wurtzite GaN (space group P63mc), interstitial N, charge 0, spin 1/2, about Cs symmetry, nucleus: Ga with 4 N at 1.97 to 2.07 Å, 3.41 Å from the atom with the most spin by HSE06 hybrid DFT (remark: the isotropic part lacks core polarization) => Fermi contact term for ⁶⁹Ga -13.4 MHz, ⁶⁹Ga anisotropic hyperfine parameter b (A∥ = a + 2b) 0.03 MHz